Simulation summary

We ran PBEsol on S substituting for Ge (site 1 of 3) in SiGe in P3m1 (1 in 12) and found that its lattice parameter a is 3.938 Å, its unit-cell edge length c is 9.421 Å, its average distance from the dopant site to its 4 nearest neighbors is 2.415 Å and its relative change in volume per atom is -0.895 %.
When C3 Ge1 Si3 Sn1 in P3m1, no. 156 is calculated with PBEsol, the lattice parameter a is 3.362 Å and the unit-cell edge length c is 11.37 Å.
When ordered Si2.5Ge0.5N4 in Cc, no. 9 is calculated with PBE, the lattice parameter a is 7.865 Å, the cell length b is 13.67 Å, the unit-cell edge length c is 5.719 Å and the cell angle beta (conventional cell) is 90.62 degrees.
We ran PBEsol on C1 In2 S1 in P3m1, no. 156 (at a (0001) biaxial strain of +1%, indices referred to the ordered structure's axes) and found that its lattice parameter a is 3.828 Å and its unit-cell edge length c is 6.588 Å.